DFT results

With HISS, we obtain for Eu3SnSeTe3 (space group R3m) a magnetization M of 2.62 μB per atom. With MACE-MPA-0 (machine-learned potential), we obtain for MoWAl2Co4 (space group Amm2) a lowest zone-center optical phonon frequency (negative if imaginary) of 49.25 cm⁻¹. With rev-vdW-DF2, we obtain for Ta4W5 (space group I4/mmm) a volume per atom of 16.7 A^3/atom. Calculations on K4Ta3NbO12 (space group Im-3m) with HSE06 hybrid DFT yield an a-axis length of 7.972 Å, a D_calc of 6.451 g/cm³, an average nearest-neighbor distance of 2.157 Å, a shortest O nearest-neighbour distance of 1.990 Å and a first-shell O bond distance (max.) of 1.996 Å.